monoclinic (P21/c) ZrO2 with Ge on 12.5% of the cation sites, stress-free, one quasi-random Zr28Ge4O64 cell / DFT (r2SCAN) (remark: the monoclinic phase is strongly distorted) / average clamped static dielectric constant: 20.6 / lowest principal static dielectric constant at constant strain: 16.7 / intermediate principal value of the clamped static dielectric tensor: 21.5 / ε_max^S (static, largest principal value): 23.6
P42/nmc-phase HfO2 with 6.25% Al and 6.25% Y cation substitution, compensated by vacancies on 3.12% of the O sites, stress-free, one quasi-random Hf28Al2Y2O62 cell / DFT (PBEsol) (remark: the same calculation in r2SCAN+rVV10 missed its lab check; the tetragonal cell is distorted, and is tetragonal only on average) / average clamped static dielectric constant: 27.7 / lowest principal static dielectric constant at constant strain: 23.8 / intermediate principal value of the clamped static dielectric tensor: 25.9 / ε_max^S (static, largest principal value): 33.3
polar orthorhombic ZrO2 whose cation sites are 6.25% Al and 6.25% Y, with 3.12% of the O sites vacant to compensate, stress-free, one quasi-random Zr28Al2Y2O62 cell / DFT-LDA (remark: a more distorted form of the stress-free polar phase is lower) / average clamped static dielectric constant: 24.9 / long-axis (a) static dielectric constant, strain-clamped: 19.9 / ε_22(0), electronic plus ionic, at fixed strain: 26.7 / static dielectric constant along the polar c axis at fixed strain: 28.2
monoclinic HfO2 (P21/c) with uncompensated O vacancies on 1.56% of O sites, clamped to the polar phase's (111) plane at -2% biaxial strain, in its own lowest orientation, Hf32O63 cell / DFT (r2SCAN) (remark: not checked against measurements; the monoclinic phase is strongly distorted) / average clamped static dielectric constant: 20.2 / out-of-plane static dielectric constant at constant strain, long axis about 55° and twofold axis about 55° off the film normal, the normal lying in its acute angle: 19.3 / average ion-clamped dielectric constant ε_∞: 4.68 / lowest principal static dielectric constant at constant strain: 14.6 / intermediate principal value of the clamped static dielectric tensor: 19.8 / ε_max^S (static, largest principal value): 26.1